Simulation summary

We ran binary-encounter-Bethe (BEB) theory on Hartree-Fock orbitals with an ωB97M-V threshold on gaseous SnH2(iPr) (name: dihydrido(isopropyl)tin) (remark: not checked against measurements) and found that its total electron impact ionisation cross-section at 8 eV is 0.0707 Å², its total electron impact ionisation cross-section at 10 eV is 0.478 Å², its total electron impact ionisation cross-section at 12 eV is 1.13 Å², its total electron impact ionisation cross-section at 15 eV is 2.62 Å², its total electron impact ionisation cross-section at 20 eV is 5.71 Å² and its total electron impact ionisation cross-section at 30 eV is 9.90 Å². We ran binary-encounter-Bethe (BEB) theory on Hartree-Fock orbitals with an ωB97M-V threshold on gaseous MoCp(OMe) (name: (cyclopentadienyl)(methoxo)molybdenum) (remark: not checked against measurements; Hartree-Fock's electronic state may differ from DFT's) and found that its total electron impact ionisation cross-section at 8 eV is 0.289 Å², its total electron impact ionisation cross-section at 10 eV is 1.04 Å², its total electron impact ionisation cross-section at 12 eV is 2.32 Å², its total electron impact ionisation cross-section at 15 eV is 4.46 Å², its total electron impact ionisation cross-section at 20 eV is 8.57 Å² and its total electron impact ionisation cross-section at 30 eV is 14.7 Å². We ran binary-encounter-Bethe (BEB) theory on Hartree-Fock orbitals with an ωB97M-V threshold on gaseous C5Me5H (name: pentamethylcyclopentadiene) (remark: not checked against measurements) and found that its total electron impact ionisation cross-section at 8 eV is 0.215 Å², its total electron impact ionisation cross-section at 10 eV is 0.797 Å², its total electron impact ionisation cross-section at 12 eV is 1.53 Å², its total electron impact ionisation cross-section at 15 eV is 3.30 Å², its total electron impact ionisation cross-section at 20 eV is 8.50 Å² and its total electron impact ionisation cross-section at 30 eV is 16.3 Å². We ran binary-encounter-Bethe (BEB) theory on Hartree-Fock orbitals with an ωB97M-V threshold on gaseous V(SH) (name: (sulfanyl)vanadium) (remark: not checked against measurements; Hartree-Fock's electronic state may differ from DFT's) and found that its total electron impact ionisation cross-section at 8 eV is 0.241 Å², its total electron impact ionisation cross-section at 10 eV is 0.795 Å², its total electron impact ionisation cross-section at 12 eV is 1.78 Å², its total electron impact ionisation cross-section at 15 eV is 3.24 Å², its total electron impact ionisation cross-section at 20 eV is 5.20 Å² and its total electron impact ionisation cross-section at 30 eV is 7.26 Å². When gaseous MgO (name: magnesium monoxide) is calculated with binary-encounter-Bethe (BEB) theory on Hartree-Fock orbitals with an ωB97M-V threshold (remark: not checked against measurements; spin-contaminated), the total electron impact ionisation cross-section at 8 eV is 0.103 Å², the total electron impact ionisation cross-section at 10 eV is 0.598 Å², the total electron impact ionisation cross-section at 12 eV is 1.03 Å², the total electron impact ionisation cross-section at 15 eV is 1.76 Å², the total electron impact ionisation cross-section at 20 eV is 2.76 Å² and the total electron impact ionisation cross-section at 30 eV is 3.79 Å². We ran binary-encounter-Bethe (BEB) theory on Hartree-Fock orbitals with an ωB97M-V threshold on gaseous Al(vinyl) (name: vinylaluminium) (remark: not checked against measurements) and found that its total electron impact ionisation cross-section at 8 eV is 0.0288 Å², its total electron impact ionisation cross-section at 10 eV is 0.792 Å², its total electron impact ionisation cross-section at 12 eV is 1.70 Å², its total electron impact ionisation cross-section at 15 eV is 3.10 Å², its total electron impact ionisation cross-section at 20 eV is 5.07 Å² and its total electron impact ionisation cross-section at 30 eV is 7.44 Å². We ran binary-encounter-Bethe (BEB) theory on Hartree-Fock orbitals with an ωB97M-V threshold on gaseous Mo(CNMe) (name: (methyl isocyanide)molybdenum) (remark: not checked against measurements; Hartree-Fock's electronic state may differ from DFT's; a ground state's spin is unsure) and found that its total electron impact ionisation cross-section at 8 eV is 0.393 Å², its total electron impact ionisation cross-section at 10 eV is 1.07 Å², its total electron impact ionisation cross-section at 12 eV is 2.07 Å², its total electron impact ionisation cross-section at 15 eV is 3.74 Å², its total electron impact ionisation cross-section at 20 eV is 6.43 Å² and its total electron impact ionisation cross-section at 30 eV is 9.88 Å². When gaseous Ru(CO)2(NH3) (name: amminedicarbonylruthenium) is calculated with binary-encounter-Bethe (BEB) theory on Hartree-Fock orbitals with an ωB97M-V threshold (remark: not checked against measurements; Hartree-Fock's electronic state may differ from DFT's), the total electron impact ionisation cross-section at 8 eV is 0.337 Å², the total electron impact ionisation cross-section at 10 eV is 1.10 Å², the total electron impact ionisation cross-section at 12 eV is 2.15 Å², the total electron impact ionisation cross-section at 15 eV is 3.51 Å², the total electron impact ionisation cross-section at 20 eV is 6.05 Å² and the total electron impact ionisation cross-section at 30 eV is 10.3 Å². We ran binary-encounter-Bethe (BEB) theory on Hartree-Fock orbitals with an ωB97M-V threshold on gaseous SiH2(nPr) (name: dihydrido(propyl)silicon) (remark: not checked against measurements) and found that its total electron impact ionisation cross-section at 8 eV is 0.0257 Å², its total electron impact ionisation cross-section at 10 eV is 0.383 Å², its total electron impact ionisation cross-section at 12 eV is 0.723 Å², its total electron impact ionisation cross-section at 15 eV is 1.93 Å², its total electron impact ionisation cross-section at 20 eV is 4.76 Å² and its total electron impact ionisation cross-section at 30 eV is 8.82 Å². When gaseous W(C2Me2)(CO)4 (name: (2-butyne)tetracarbonyltungsten) is calculated with binary-encounter-Bethe (BEB) theory on Hartree-Fock orbitals with an ωB97M-V threshold (remark: not checked against measurements; Hartree-Fock's electronic state may differ from DFT's), the total electron impact ionisation cross-section at 8 eV is 0.135 Å², the total electron impact ionisation cross-section at 10 eV is 0.845 Å², the total electron impact ionisation cross-section at 12 eV is 2.01 Å², the total electron impact ionisation cross-section at 15 eV is 3.88 Å², the total electron impact ionisation cross-section at 20 eV is 7.87 Å² and the total electron impact ionisation cross-section at 30 eV is 15.4 Å². When gaseous Si(NMe2)2(OEt) (name: bis(dimethylamido)(ethoxo)silicon) is calculated with binary-encounter-Bethe (BEB) theory on Hartree-Fock orbitals with an ωB97M-V threshold (remark: not checked against measurements), the total electron impact ionisation cross-section at 8 eV is 0.242 Å², the total electron impact ionisation cross-section at 10 eV is 0.659 Å², the total electron impact ionisation cross-section at 12 eV is 1.41 Å², the total electron impact ionisation cross-section at 15 eV is 3.17 Å², the total electron impact ionisation cross-section at 20 eV is 8.19 Å² and the total electron impact ionisation cross-section at 30 eV is 16.2 Å². When gaseous Rh(dmae)2 (name: bis(2-dimethylaminoethoxo)rhodium) is calculated with binary-encounter-Bethe (BEB) theory on Hartree-Fock orbitals with an ωB97M-V threshold (remark: not checked against measurements; Hartree-Fock's electronic state may differ from DFT's), the total electron impact ionisation cross-section at 8 eV is 0.130 Å², the total electron impact ionisation cross-section at 10 eV is 0.394 Å², the total electron impact ionisation cross-section at 12 eV is 1.36 Å², the total electron impact ionisation cross-section at 15 eV is 3.83 Å², the total electron impact ionisation cross-section at 20 eV is 10.4 Å² and the total electron impact ionisation cross-section at 30 eV is 20.9 Å². When gaseous ScCl (name: scandium monochloride) is calculated with binary-encounter-Bethe (BEB) theory on Hartree-Fock orbitals with an ωB97M-V threshold (remark: not checked against measurements; its ionization threshold is unsure; Hartree-Fock's electronic state may differ from DFT's; a ground state's spin is unsure; spin-contaminated), the total electron impact ionisation cross-section at 8 eV is 0.602 Å², the total electron impact ionisation cross-section at 10 eV is 1.32 Å², the total electron impact ionisation cross-section at 12 eV is 1.94 Å², the total electron impact ionisation cross-section at 15 eV is 3.38 Å², the total electron impact ionisation cross-section at 20 eV is 5.19 Å² and the total electron impact ionisation cross-section at 30 eV is 6.96 Å². When gaseous TaI3 (name: tantalum triiodide) is calculated with binary-encounter-Bethe (BEB) theory on Hartree-Fock orbitals with an ωB97M-V threshold (remark: not checked against measurements; Hartree-Fock's electronic state may differ from DFT's; a ground state's spin is unsure), the total electron impact ionisation cross-section at 8 eV is 0.111 Å², the total electron impact ionisation cross-section at 10 eV is 0.418 Å², the total electron impact ionisation cross-section at 12 eV is 1.85 Å², the total electron impact ionisation cross-section at 15 eV is 5.91 Å², the total electron impact ionisation cross-section at 20 eV is 11.2 Å² and the total electron impact ionisation cross-section at 30 eV is 16.7 Å². When gaseous ZrCl2(OtBu) (name: (tert-butoxo)dichlorozirconium) is calculated with binary-encounter-Bethe (BEB) theory on Hartree-Fock orbitals with an ωB97M-V threshold (remark: not checked against measurements; Hartree-Fock's electronic state may differ from DFT's), the total electron impact ionisation cross-section at 8 eV is 0.118 Å², the total electron impact ionisation cross-section at 10 eV is 0.417 Å², the total electron impact ionisation cross-section at 12 eV is 0.672 Å², the total electron impact ionisation cross-section at 15 eV is 2.54 Å², the total electron impact ionisation cross-section at 20 eV is 7.41 Å² and the total electron impact ionisation cross-section at 30 eV is 14.3 Å². We ran binary-encounter-Bethe (BEB) theory on Hartree-Fock orbitals with an ωB97M-V threshold on gaseous Ir(PH3) (name: (phosphine)iridium) (remark: not checked against measurements; Hartree-Fock's electronic state may differ from DFT's) and found that its total electron impact ionisation cross-section at 8 eV is 0.0935 Å², its total electron impact ionisation cross-section at 10 eV is 0.752 Å², its total electron impact ionisation cross-section at 12 eV is 1.94 Å², its total electron impact ionisation cross-section at 15 eV is 3.60 Å², its total electron impact ionisation cross-section at 20 eV is 6.40 Å² and its total electron impact ionisation cross-section at 30 eV is 9.71 Å².